First-principles data

We ran rev-vdW-DF2 on iPr-amd adsorbed on Al-terminated Ni2Al3(10-11) (iPr-amd: N,N'-diisopropylacetamidinate) (remark: this method missed its lab check) and found that its E_form (ref. CH₄(g), NH₃(g), H₂(g)) is 4.22 eV. When Al(iPr-amd)I adsorbed on Al/Cu-terminated θ-CuAl2(101) (iPr-amd: N,N'-diisopropylacetamidinate) is calculated with r²SCAN+rVV10//rev-vdW-DF2 (remark: the same calculation in rev-vdW-DF2 missed its lab check), the ΔE_form, energy zero set by solid Al and CH₄, NH₃, HI and H₂ gases is 3.76 eV.